When bond scission in CH3OH* to give CH3* and OH* on Mo(321) with a pre-existing CH2CHCH2 adlayer of density 2.7 nm⁻² (in-plane cell area 1.11 nm²) is calculated with harmonic transition-state theory on r²SCAN+rVV10//rev-vdW-DF2 (remark: the same calculation in rev-vdW-DF2 missed its lab check on clean surfaces' barriers; a structure isn't fully relaxed), the 200 °C forward rate constant, log10(k/s⁻¹) is 7.8, the 300 °C forward rate constant, log10(k/s⁻¹) is 9.1, the 400 °C forward rate constant, log10(k/s⁻¹) is 10.0 and the lg(k_rev/s⁻¹) at 300 °C, site-normalised, unit coverages is -11.3. When the reaction Co(cyclo[C(CHCH3)CHCHCHCH])(EtCp)* → Co(EtCp)* + cyclo[C(CHCH3)CHCHCHCH]* on Co(0001) is calculated with harmonic transition-state theory on rev-vdW-DF2 (remark: this method missed its lab check on barriers; an adsorbate's ring lies on the surface, and has nearly left its metal), the 200 °C forward rate constant, log10(k/s⁻¹) is 1.9, the 300 °C forward rate constant, log10(k/s⁻¹) is 3.8 and the 400 °C forward rate constant, log10(k/s⁻¹) is 5.2.